Relaxed structures from a DFT study of the reaction Fe(CO)5 → Fe(CO)4* + CO (neutral ligand's displacement) on β-Si3N4(0001) with 6.0 NH2 and 6.0 NH per nm²

They can include metastable forms and reference structures, such as a clean host or a free molecule. Learned potentials proposed many of the starting structures, and made any amorphous part.

A slab (C5FeH45N69O5Si45), relaxed in r2SCAN+rVV10 with the first 60 atoms held:
170
Lattice="13.1581 0 0 -6.5791 11.3953 0 0 0 27.5" pbc="T T F"
H 10.907 0.976 6
H 6.859 1.361 6
H 1.971 1.461 6
H 4.328 4.775 6
H 0.28 5.159 6
H 8.55 5.26 6
H -2.251 8.573 6
H 6.859 8.958 6
H 1.971 9.058 6
H 4.546 1.866 6.36
H -0.657 2.727 6.36
H 9.269 3.005 6.359
H -2.033 5.664 6.36
H 5.922 6.525 6.36
H 2.689 6.803 6.359
H 4.546 9.463 6.36
H -0.657 10.323 6.36
H -3.89 10.602 6.359
N 8.772 0 7.197
Si 10.487 0.212 7.197
Si 7.731 1.379 7.197
Si 1.52 2.207 7.197
N -0.203 2.392 7.197
N 4.609 2.426 7.197
N 8.752 2.779 7.197
N 2.193 3.798 7.197
Si 3.908 4.011 7.197
Si 1.152 5.177 7.197
Si 8.099 6.006 7.197
N -1.97 6.225 7.197
N 6.376 6.191 7.197
N 2.173 6.577 7.197
N -4.386 7.597 7.197
Si -2.672 7.809 7.197
Si 7.731 8.975 7.197
Si 1.52 9.804 7.197
N -0.203 9.989 7.197
N 4.609 10.023 7.197
N -4.406 10.375 7.197
N 4.386 0 8.649
N 10.985 1.02 8.649
N 1.97 1.372 8.649
N 6.783 1.406 8.649
Si 5.059 1.591 8.649
Si -1.152 2.42 8.649
Si 9.251 3.586 8.649
N -2.193 3.799 8.649
N 4.406 4.818 8.649
N 0.203 5.205 8.649
N 8.549 5.171 8.649
Si -1.52 5.389 8.649
Si 5.427 6.218 8.649
Si 2.672 7.384 8.649
N 4.386 7.597 8.649
N -2.173 8.617 8.649
N 1.97 8.969 8.649
N 6.782 9.003 8.649
Si 5.059 9.188 8.649
Si -1.152 10.017 8.649
Si -3.908 11.183 8.649
N 8.772 0 10.131
Si 10.493 0.201 10.102
Si 7.738 1.39 10.102
Si 1.506 2.208 10.102
N -0.219 2.391 10.094
N 4.618 2.414 10.095
N 8.76 2.792 10.094
N 2.193 3.799 10.131
Si 3.914 3.999 10.102
Si 1.159 5.189 10.102
Si 8.085 6.006 10.102
N -1.962 6.212 10.094
N 6.36 6.191 10.095
N 2.181 6.59 10.095
N -4.386 7.597 10.131
Si -2.665 7.797 10.102
Si 7.738 8.987 10.101
Si 1.506 9.805 10.102
N -0.218 9.988 10.095
N 4.616 10.009 10.095
N -4.399 10.389 10.094
N 4.387 0 11.647
N 10.991 1.002 11.556
N 1.954 1.377 11.556
N 6.795 1.419 11.556
Si 5.076 1.587 11.556
Si -1.163 2.408 11.556
Si 9.246 3.601 11.556
N -2.193 3.798 11.647
N 4.412 4.802 11.557
N 0.215 5.218 11.554
N 8.529 5.174 11.556
Si -1.505 5.385 11.555
Si 5.417 6.208 11.558
Si 2.666 7.398 11.558
N -2.168 8.6 11.556
N 1.953 8.972 11.557
N 6.793 9.016 11.555
Si 5.073 9.184 11.557
Si -1.163 10.005 11.556
Si -3.91 11.199 11.555
N 4.385 7.597 11.652
N -0.155 2.423 12.936
N 4.562 2.451 12.938
N 8.756 2.721 12.936
N -2.021 6.25 12.936
N 6.422 6.22 12.941
N 2.171 6.523 12.941
N -0.158 10.017 12.938
N 4.562 10.05 12.941
N -4.401 10.321 12.936
Si 10.477 0.229 13.02
Si 7.724 1.361 13.019
Si 1.538 2.21 13.018
Si 3.898 4.025 13.017
Si 1.141 5.159 13.02
Si 8.118 6.006 13.021
Si -2.683 7.823 13.019
Si 7.726 8.96 13.013
Si 1.537 9.806 13.017
N 2.195 3.8 13.183
N 8.771 7.597 13.182
N 2.194 11.393 13.184
H 4.143 1.819 13.619
H 9.515 2.672 13.616
H -0.49 3.106 13.616
H -2.443 5.617 13.616
H 2.921 6.486 13.63
H 6.078 6.887 13.63
H 4.156 9.418 13.63
H -3.642 10.272 13.616
H -0.497 10.696 13.62
N 10.916 1.14 14.421
N 6.723 1.292 14.427
N 2.1 1.377 14.426
N 4.348 4.92 14.432
N 0.129 5.079 14.417
N 8.686 5.17 14.42
N -2.245 8.723 14.429
N 6.728 8.918 14.433
N 2.081 8.966 14.435
H 11.896 1.354 14.54
H 8.388 4.213 14.542
H -0.543 5.824 14.534
H 6.094 9.699 14.535
H 1.792 0.424 14.553
H 6.053 2.037 14.555
H 5.334 5.099 14.561
H 1.728 8.026 14.55
H -1.265 8.928 14.561
H 10.512 0.792 15.279
H 7.225 1.095 15.282
H 2.018 1.909 15.282
H 3.926 4.563 15.279
H 0.635 4.913 15.275
H 8.609 5.695 15.28
H -2.67 8.385 15.281
H 7.279 8.788 15.272
H 1.943 9.508 15.279
O 2.177 6.454 16.603
O 4.512 9.943 16.607
O 7.308 6.818 16.959
C 3.139 6.814 17.107
C 4.555 8.92 17.109
C 6.244 7.025 17.327
Fe 4.61 7.346 17.967
C 4.651 5.779 18.831
O 4.676 4.778 19.378
C 4.447 8.208 19.522
O 4.341 8.759 20.519

A slab (C5FeH45N69O5Si45), relaxed in r2SCAN+rVV10 with the first 60 atoms held:
170
Lattice="13.1581 0 0 -6.5791 11.3953 0 0 0 27.5" pbc="T T F"
H 10.907 0.976 6
H 6.859 1.361 6
H 1.971 1.461 6
H 4.328 4.775 6
H 0.28 5.159 6
H 8.55 5.26 6
H -2.251 8.573 6
H 6.859 8.958 6
H 1.971 9.058 6
H 4.546 1.866 6.36
H -0.657 2.727 6.36
H 9.269 3.005 6.359
H -2.033 5.664 6.36
H 5.922 6.525 6.36
H 2.689 6.803 6.359
H 4.546 9.463 6.36
H -0.657 10.323 6.36
H -3.89 10.602 6.359
N 8.772 0 7.197
Si 10.487 0.212 7.197
Si 7.731 1.379 7.197
Si 1.52 2.207 7.197
N -0.203 2.392 7.197
N 4.609 2.426 7.197
N 8.752 2.779 7.197
N 2.193 3.798 7.197
Si 3.908 4.011 7.197
Si 1.152 5.177 7.197
Si 8.099 6.006 7.197
N -1.97 6.225 7.197
N 6.376 6.191 7.197
N 2.173 6.577 7.197
N -4.386 7.597 7.197
Si -2.672 7.809 7.197
Si 7.731 8.975 7.197
Si 1.52 9.804 7.197
N -0.203 9.989 7.197
N 4.609 10.023 7.197
N -4.406 10.375 7.197
N 4.386 0 8.649
N 10.985 1.02 8.649
N 1.97 1.372 8.649
N 6.783 1.406 8.649
Si 5.059 1.591 8.649
Si -1.152 2.42 8.649
Si 9.251 3.586 8.649
N -2.193 3.799 8.649
N 4.406 4.818 8.649
N 0.203 5.205 8.649
N 8.549 5.171 8.649
Si -1.52 5.389 8.649
Si 5.427 6.218 8.649
Si 2.672 7.384 8.649
N 4.386 7.597 8.649
N -2.173 8.617 8.649
N 1.97 8.969 8.649
N 6.782 9.003 8.649
Si 5.059 9.188 8.649
Si -1.152 10.017 8.649
Si -3.908 11.183 8.649
N 8.772 0 10.13
Si 10.493 0.2 10.102
Si 7.738 1.39 10.101
Si 1.506 2.208 10.101
N -0.219 2.392 10.094
N 4.618 2.412 10.096
N 8.759 2.792 10.094
N 2.193 3.798 10.13
Si 3.914 3.998 10.102
Si 1.16 5.189 10.101
Si 8.084 6.006 10.102
N -1.961 6.212 10.094
N 6.36 6.19 10.095
N 2.181 6.591 10.095
N -4.386 7.596 10.131
Si -2.665 7.797 10.101
Si 7.739 8.987 10.102
Si 1.506 9.805 10.102
N -0.219 9.989 10.096
N 4.617 10.01 10.094
N -4.398 10.389 10.095
N 10.991 1.003 11.555
N 1.951 1.376 11.555
N 6.795 1.418 11.557
Si 5.075 1.587 11.558
Si -1.163 2.409 11.555
Si 9.248 3.602 11.555
N -2.193 3.8 11.646
N 4.412 4.799 11.557
N 0.216 5.217 11.555
N 8.53 5.174 11.556
Si -1.503 5.386 11.555
Si 5.415 6.206 11.557
Si 2.666 7.4 11.558
N -2.168 8.6 11.556
N 1.952 8.974 11.556
N 6.795 9.014 11.555
Si 5.076 9.183 11.555
Si -1.162 10.005 11.559
Si -3.913 11.199 11.557
N 4.386 -0.001 11.652
N 4.385 7.597 11.65
N -0.16 2.419 12.936
N 4.565 2.449 12.943
N 8.759 2.725 12.937
N 6.42 6.216 12.939
N -2.017 6.252 12.937
N 2.17 6.523 12.939
N -0.156 10.012 12.943
N 4.569 10.051 12.937
N -4.406 10.319 12.937
Si 10.481 0.228 13.019
Si 7.729 1.363 13.015
Si 1.533 2.208 13.018
Si 3.898 4.023 13.02
Si 1.143 5.158 13.019
Si 8.115 6.005 13.02
Si -2.685 7.822 13.014
Si 7.722 8.958 13.019
Si 1.541 9.806 13.02
N 8.777 0 13.18
N 2.194 3.796 13.18
N 8.77 7.595 13.182
H 4.136 1.816 13.618
H 9.518 2.677 13.616
H -0.498 3.094 13.622
H -2.429 5.618 13.622
H 2.925 6.481 13.623
H 6.08 6.891 13.623
H 4.154 9.416 13.618
H -3.655 10.283 13.624
H -0.492 10.687 13.63
N 10.913 1.127 14.431
N 6.741 1.301 14.437
N 2.093 1.377 14.419
N 4.335 4.926 14.429
N 0.139 5.082 14.423
N 8.678 5.175 14.428
N -2.249 8.721 14.431
N 6.724 8.888 14.43
N 2.114 8.981 14.422
H 6.057 2.04 14.536
H 1.793 0.426 14.572
H 11.89 1.335 14.576
H 8.37 4.223 14.561
H 5.315 5.128 14.566
H -0.514 5.841 14.555
H 1.81 8.036 14.6
H -1.267 8.918 14.567
H 6.063 9.639 14.571
H 10.466 0.814 15.282
H 7.294 1.208 15.279
H 2.113 1.912 15.274
H 3.899 4.605 15.282
H 0.646 4.895 15.277
H 8.608 5.709 15.283
H -2.671 8.356 15.275
H 7.22 8.666 15.282
H 2.174 9.535 15.262
O 4.331 0.517 16.456
O 0.401 7.335 16.812
C -1.642 11.09 16.964
C -0.038 8.319 17.196
O 1.761 11.225 17.187
C 0.791 10.683 17.456
Fe -0.727 9.83 17.857
C -2.275 8.967 18.103
O -3.266 8.414 18.227
C -0.509 10.109 19.605
O -0.366 10.28 20.726

A slab (C5FeH45N69O5Si45), relaxed in r2SCAN+rVV10 with the first 60 atoms held:
170
Lattice="13.1581 0 0 -6.5791 11.3953 0 0 0 27.5" pbc="T T F"
H 10.907 0.976 6
H 6.859 1.361 6
H 1.971 1.461 6
H 4.328 4.775 6
H 0.28 5.159 6
H 8.55 5.26 6
H -2.251 8.573 6
H 6.859 8.958 6
H 1.971 9.058 6
H 4.546 1.866 6.36
H -0.657 2.727 6.36
H 9.269 3.005 6.359
H -2.033 5.664 6.36
H 5.922 6.525 6.36
H 2.689 6.803 6.359
H 4.546 9.463 6.36
H -0.657 10.323 6.36
H -3.89 10.602 6.359
N 8.772 0 7.197
Si 10.487 0.212 7.197
Si 7.731 1.379 7.197
Si 1.52 2.207 7.197
N -0.203 2.392 7.197
N 4.609 2.426 7.197
N 8.752 2.779 7.197
N 2.193 3.798 7.197
Si 3.908 4.011 7.197
Si 1.152 5.177 7.197
Si 8.099 6.006 7.197
N -1.97 6.225 7.197
N 6.376 6.191 7.197
N 2.173 6.577 7.197
N -4.386 7.597 7.197
Si -2.672 7.809 7.197
Si 7.731 8.975 7.197
Si 1.52 9.804 7.197
N -0.203 9.989 7.197
N 4.609 10.023 7.197
N -4.406 10.375 7.197
N 4.386 0 8.649
N 10.985 1.02 8.649
N 1.97 1.372 8.649
N 6.783 1.406 8.649
Si 5.059 1.591 8.649
Si -1.152 2.42 8.649
Si 9.251 3.586 8.649
N -2.193 3.799 8.649
N 4.406 4.818 8.649
N 0.203 5.205 8.649
N 8.549 5.171 8.649
Si -1.52 5.389 8.649
Si 5.427 6.218 8.649
Si 2.672 7.384 8.649
N 4.386 7.597 8.649
N -2.173 8.617 8.649
N 1.97 8.969 8.649
N 6.782 9.003 8.649
Si 5.059 9.188 8.649
Si -1.152 10.017 8.649
Si -3.908 11.183 8.649
N 8.772 0 10.131
Si 10.493 0.2 10.101
Si 7.738 1.391 10.102
Si 1.506 2.208 10.102
N -0.219 2.392 10.094
N 4.618 2.413 10.094
N 8.76 2.793 10.095
N 2.193 3.798 10.13
Si 3.914 3.999 10.101
Si 1.159 5.189 10.102
Si 8.085 6.006 10.102
N -1.962 6.211 10.095
N 6.359 6.19 10.096
N 2.181 6.591 10.096
N -4.386 7.597 10.13
Si -2.665 7.797 10.102
Si 7.738 8.987 10.101
Si 1.506 9.805 10.101
N -0.218 9.987 10.095
N 4.617 10.01 10.095
N -4.398 10.389 10.094
N 10.988 1.004 11.555
N 1.953 1.375 11.555
N 6.795 1.421 11.556
Si 5.075 1.585 11.555
Si -1.164 2.408 11.555
Si 9.246 3.603 11.557
N -2.193 3.8 11.65
N 4.409 4.802 11.557
N 0.216 5.218 11.556
N 8.529 5.175 11.557
Si -1.504 5.387 11.558
Si 5.416 6.207 11.558
Si 2.667 7.399 11.558
N -2.169 8.599 11.555
N 1.954 8.973 11.555
N 6.795 9.017 11.555
Si 5.076 9.185 11.556
Si -1.163 10.003 11.556
Si -3.911 11.198 11.555
N -2.192 11.394 11.647
N 4.385 7.597 11.652
N -0.159 2.413 12.937
N 4.559 2.447 12.936
N 8.752 2.727 12.939
N 6.418 6.217 12.943
N -2.015 6.254 12.939
N 2.17 6.524 12.943
N -0.156 10.015 12.938
N 4.562 10.053 12.936
N -4.404 10.324 12.937
Si 10.477 0.23 13.019
Si 7.722 1.365 13.019
Si 1.535 2.204 13.019
Si 3.894 4.02 13.014
Si 1.143 5.158 13.02
Si 8.114 6.008 13.021
Si -2.684 7.826 13.019
Si 7.724 8.963 13.018
Si 1.539 9.81 13.013
N 8.772 0.003 13.182
N 2.19 3.794 13.179
N 8.769 7.597 13.181
H 4.137 1.813 13.615
H 9.508 2.684 13.622
H -0.502 3.09 13.618
H -2.426 5.621 13.625
H 2.923 6.477 13.63
H 6.083 6.904 13.619
H 4.154 9.421 13.623
H -3.649 10.278 13.621
H -0.498 10.687 13.623
N 10.914 1.127 14.43
N 6.722 1.293 14.428
N 2.098 1.381 14.43
N 4.336 4.906 14.437
N 0.143 5.075 14.424
N 8.676 5.178 14.43
N -2.248 8.732 14.425
N 6.722 8.896 14.419
N 2.107 8.983 14.428
H 5.318 5.128 14.535
H 1.791 0.43 14.575
H 11.895 1.326 14.571
H 6.049 2.035 14.558
H 8.361 4.228 14.565
H -0.518 5.816 14.603
H 1.791 8.033 14.561
H -1.264 8.916 14.559
H 6.056 9.638 14.569
H 10.474 0.809 15.282
H 7.22 1.09 15.284
H 2.048 1.923 15.282
H 3.98 4.469 15.277
H 0.6 4.753 15.264
H 8.609 5.715 15.283
H -2.666 8.389 15.278
H 7.182 8.62 15.274
H 2.002 9.529 15.272
O 5.062 7.207 16.532
O -0.25 7.483 16.763
C 4.025 7.159 17.006
O 2.273 4.245 17.21
C 0.81 7.326 17.163
C 2.34 5.356 17.47
Fe 2.443 7.099 17.851
C 2.557 8.873 18.051
O 2.63 10.009 18.141
C 2.514 6.802 19.609
O 2.555 6.612 20.736

A slab (C5FeH45N69O5Si45), relaxed in r2SCAN+rVV10 with the first 60 atoms held:
170
Lattice="13.1581 0 0 -6.5791 11.3953 0 0 0 27.5" pbc="T T F"
H 10.907 0.976 6
H 6.859 1.361 6
H 1.971 1.461 6
H 4.328 4.775 6
H 0.28 5.159 6
H 8.55 5.26 6
H -2.251 8.573 6
H 6.859 8.958 6
H 1.971 9.058 6
H 4.546 1.866 6.36
H -0.657 2.727 6.36
H 9.268 3.005 6.359
H -2.033 5.664 6.36
H 5.922 6.525 6.36
H 2.69 6.803 6.359
H 4.546 9.463 6.36
H -0.657 10.323 6.36
H -3.89 10.602 6.359
N 8.772 0 7.197
Si 10.487 0.212 7.197
Si 7.731 1.378 7.197
Si 1.52 2.207 7.197
N -0.203 2.392 7.197
N 4.609 2.426 7.197
N 8.752 2.779 7.197
N 2.193 3.798 7.197
Si 3.908 4.011 7.197
Si 1.152 5.177 7.197
Si 8.099 6.006 7.197
N -1.97 6.225 7.197
N 6.376 6.19 7.197
N 2.173 6.577 7.197
N -4.386 7.597 7.197
Si -2.672 7.809 7.197
Si 7.731 8.975 7.197
Si 1.52 9.804 7.197
N -0.203 9.989 7.197
N 4.609 10.023 7.197
N -4.406 10.375 7.197
N 4.386 0 8.649
N 10.985 1.02 8.649
N 1.97 1.372 8.649
N 6.782 1.406 8.649
Si 5.059 1.591 8.649
Si -1.152 2.42 8.649
Si 9.251 3.586 8.649
N -2.193 3.798 8.649
N 4.406 4.818 8.649
N 0.203 5.205 8.649
N 8.549 5.171 8.649
Si -1.52 5.39 8.649
Si 5.427 6.218 8.649
Si 2.672 7.384 8.649
N 4.386 7.597 8.649
N -2.173 8.617 8.649
N 1.97 8.969 8.649
N 6.782 9.003 8.649
Si 5.059 9.188 8.649
Si -1.152 10.017 8.649
Si -3.908 11.183 8.649
N 8.772 0 10.131
Si 10.493 0.2 10.102
Si 7.738 1.391 10.102
Si 1.506 2.208 10.101
N -0.219 2.391 10.095
N 4.617 2.413 10.095
N 8.759 2.792 10.094
N 2.193 3.798 10.131
Si 3.914 3.999 10.102
Si 1.159 5.189 10.102
Si 8.085 6.006 10.103
N -1.962 6.212 10.095
N 6.36 6.191 10.095
N 2.181 6.591 10.095
N -4.386 7.597 10.131
Si -2.665 7.797 10.102
Si 7.738 8.987 10.102
Si 1.506 9.805 10.102
N -0.219 9.989 10.095
N 4.617 10.01 10.095
N -4.398 10.389 10.096
N 4.386 0 11.649
N 10.99 1.002 11.556
N 1.953 1.376 11.555
N 6.794 1.42 11.556
Si 5.075 1.588 11.557
Si -1.164 2.408 11.556
Si 9.245 3.602 11.556
N 10.964 3.797 11.646
N 4.411 4.801 11.557
N 0.215 5.219 11.556
N 8.53 5.175 11.557
Si -1.505 5.383 11.555
Si 5.416 6.207 11.557
Si 2.667 7.401 11.557
N 4.386 7.598 11.65
N -2.167 8.6 11.557
N 1.951 8.973 11.557
N 6.796 9.018 11.558
Si 5.075 9.185 11.558
Si -1.162 10.006 11.556
Si -3.911 11.198 11.557
N -0.157 2.421 12.936
N 4.56 2.452 12.939
N 8.752 2.726 12.938
N -2.022 6.245 12.936
N 6.421 6.217 12.939
N 2.174 6.525 12.939
N -0.159 10.021 12.94
N 4.562 10.05 12.939
N -4.4 10.319 12.941
Si 10.475 0.229 13.02
Si 7.723 1.364 13.02
Si 1.537 2.214 13.013
Si 3.898 4.026 13.02
Si 1.143 5.163 13.02
Si 8.115 6.005 13.023
Si -2.682 7.819 13.015
Si 7.725 8.957 13.021
Si 1.537 9.807 13.019
N 8.771 0 13.182
N 2.193 3.801 13.183
N -4.386 7.595 13.183
H 4.148 1.82 13.625
H 9.507 2.683 13.622
H -0.5 3.094 13.621
H -2.448 5.611 13.613
H 2.93 6.48 13.622
H 6.079 6.889 13.625
H 4.146 9.418 13.622
H -3.645 10.273 13.625
H -0.491 10.711 13.614
N 10.913 1.133 14.425
N 6.721 1.288 14.424
N 2.091 1.373 14.423
N 4.337 4.926 14.429
N 0.142 5.091 14.427
N 8.68 5.178 14.428
N -2.225 8.705 14.434
N 6.723 8.895 14.429
N 2.096 8.975 14.428
H 1.749 0.426 14.519
H -1.241 8.932 14.499
H 11.894 1.326 14.567
H 6.048 2.028 14.568
H 8.371 4.228 14.576
H 5.318 5.126 14.566
H -0.535 5.83 14.556
H 1.783 8.024 14.562
H 6.057 9.644 14.557
H 10.484 0.806 15.28
H 7.203 1.052 15.28
H 1.943 1.901 15.273
H 3.905 4.6 15.282
H 0.634 4.883 15.284
H 8.659 5.719 15.281
H -2.537 8.238 15.275
H 7.222 8.691 15.283
H 2.031 9.51 15.282
O -2.356 11.301 16.557
O 0 0.4 16.769
O -3.963 7.421 17.034
C -3.229 10.824 17.109
C -5.782 11.132 17.252
C -4.194 8.475 17.424
Fe -4.576 10.091 18.062
C 7.27 9.371 19.042
C -3.784 10.672 19.553
O 6.434 8.912 19.667
O -3.28 11.043 20.51

A slab (C4FeH45N69O4Si45), relaxed in r2SCAN+rVV10 with the first 60 atoms held:
168
Lattice="13.1581 0 0 -6.5791 11.3953 0 0 0 27.5" pbc="T T F"
H 10.907 0.976 6
H 6.859 1.361 6
H 1.971 1.461 6
H 4.328 4.775 6
H 0.28 5.159 6
H 8.55 5.26 6
H -2.251 8.573 6
H 6.859 8.958 6
H 1.971 9.058 6
H 4.546 1.866 6.36
H -0.657 2.727 6.36
H 9.269 3.005 6.359
H -2.033 5.664 6.36
H 5.922 6.525 6.36
H 2.689 6.803 6.359
H 4.546 9.463 6.36
H -0.657 10.323 6.36
H -3.89 10.602 6.359
N 8.772 0 7.197
Si 10.487 0.212 7.197
Si 7.731 1.379 7.197
Si 1.52 2.207 7.197
N -0.203 2.392 7.197
N 4.609 2.426 7.197
N 8.752 2.779 7.197
N 2.193 3.798 7.197
Si 3.908 4.011 7.197
Si 1.152 5.177 7.197
Si 8.099 6.006 7.197
N -1.97 6.225 7.197
N 6.376 6.191 7.197
N 2.173 6.577 7.197
N -4.386 7.597 7.197
Si -2.672 7.809 7.197
Si 7.731 8.975 7.197
Si 1.52 9.804 7.197
N -0.203 9.989 7.197
N 4.609 10.023 7.197
N -4.406 10.375 7.197
N 4.386 0 8.649
N 10.985 1.02 8.649
N 1.97 1.372 8.649
N 6.783 1.406 8.649
Si 5.059 1.591 8.649
Si -1.152 2.42 8.649
Si 9.251 3.586 8.649
N -2.193 3.799 8.649
N 4.406 4.818 8.649
N 0.203 5.205 8.649
N 8.549 5.171 8.649
Si -1.52 5.389 8.649
Si 5.427 6.218 8.649
Si 2.672 7.384 8.649
N 4.386 7.597 8.649
N -2.173 8.617 8.649
N 1.97 8.969 8.649
N 6.782 9.003 8.649
Si 5.059 9.188 8.649
Si -1.152 10.017 8.649
Si -3.908 11.183 8.649
N 8.77 -0.001 10.129
Si 10.49 0.205 10.102
Si 7.739 1.392 10.103
Si 1.505 2.208 10.102
N -0.219 2.39 10.093
N 4.619 2.412 10.095
N 8.76 2.793 10.094
N 2.192 3.799 10.128
Si 3.913 3.996 10.1
Si 1.159 5.189 10.101
Si 8.087 6.006 10.102
N -1.961 6.212 10.094
N 6.362 6.19 10.093
N 2.18 6.593 10.095
N -4.384 7.596 10.128
Si -2.663 7.797 10.102
Si 7.74 8.984 10.102
Si 1.506 9.805 10.101
N -0.219 9.985 10.098
N 4.611 10.009 10.099
N -4.399 10.388 10.095
N 10.975 1.011 11.553
N 1.957 1.377 11.553
N 6.8 1.419 11.558
Si 5.08 1.585 11.557
Si -1.164 2.407 11.555
Si 9.25 3.603 11.555
N -2.19 3.802 11.647
N 4.409 4.799 11.553
N 0.217 5.225 11.554
N 8.529 5.174 11.555
Si -1.504 5.389 11.557
Si 5.417 6.201 11.551
Si 2.67 7.399 11.554
N 4.388 7.591 11.647
N -2.17 8.599 11.558
N 1.955 8.977 11.563
N 6.796 9.002 11.557
Si 5.077 9.179 11.552
Si -1.164 10.002 11.561
Si -3.91 11.2 11.554
N -2.19 11.394 11.65
N -0.15 2.419 12.929
N 4.566 2.451 12.936
N 8.76 2.73 12.936
N 6.421 6.21 12.936
N -2.017 6.255 12.938
N 2.186 6.515 12.944
N -0.158 10.015 12.95
N 4.575 10.061 12.926
N -4.41 10.328 12.937
Si 10.49 0.237 13.032
Si 7.724 1.375 13.028
Si 1.543 2.206 13.019
Si 3.901 4.019 13.015
Si 1.141 5.151 13.018
Si 8.117 6 13.023
Si -2.687 7.825 13.024
Si 7.732 8.961 13.016
Si 1.531 9.837 13.013
N 8.782 0.009 13.19
N 2.198 3.798 13.173
N 8.764 7.591 13.177
H 4.153 1.819 13.622
H 9.509 2.702 13.626
H -0.488 3.097 13.613
H -2.422 5.621 13.625
H 2.977 6.397 13.581
H 6.036 6.822 13.648
H -3.651 10.273 13.617
H -0.5 10.688 13.637
H 4.81 9.568 13.778
H 1.71 7.924 14.245
N 10.963 1.102 14.428
N 6.719 1.313 14.418
N 2.114 1.389 14.424
N 4.332 4.93 14.423
N 0.139 5.07 14.413
N 8.673 5.179 14.431
N -2.272 8.747 14.414
H 6.035 2.044 14.545
N 1.933 8.899 14.468
N 6.75 8.961 14.459
H 1.851 0.429 14.581
H 11.925 1.372 14.554
H 8.367 4.233 14.603
H 5.316 5.078 14.596
H -0.541 5.798 14.565
H 2.942 8.893 14.595
H -1.304 8.984 14.573
H 6.466 9.875 14.792
H 7.19 8.469 15.226
H 10.47 0.951 15.294
H 7.182 1.086 15.285
H 2.117 1.923 15.28
H 3.862 4.631 15.267
H 0.61 4.834 15.275
H 8.715 5.722 15.281
H -2.728 8.48 15.275
Fe 1.203 9.299 16.398
C 0.199 7.837 16.572
C -0.283 10.207 16.631
C 2.052 10.836 16.622
O -0.482 6.941 16.81
O 9.122 0.453 16.877
O -1.24 10.785 16.918
C 2.264 8.609 17.622
O 2.883 8.197 18.502
